Computed values

Ca2TiGeP4 (space group I-4)
functional: PET-OMAD-S (machine-learned potential)
C11: 118.7 GPa
C12: 64.65 GPa
C13: 33.32 GPa
C33: 31.72 GPa
C44: 1.45 GPa

SnZnTe2 (space group R-3m)
functional: SevenNet-l3i5 (machine-learned potential)
C11: 53.24 GPa
C12: 44.35 GPa
C13: 32.33 GPa
C33: 67.55 GPa
C44: 3.99 GPa